First-principles data

G0W0 from r2SCAN, with spin-orbit coupling where it matters, averaged at 300 K, over all directions gives SrC2 (P3121) (start: r²SCAN, carriers: electrons) a mean electron mass by G0W0 of 0.56 mₑ.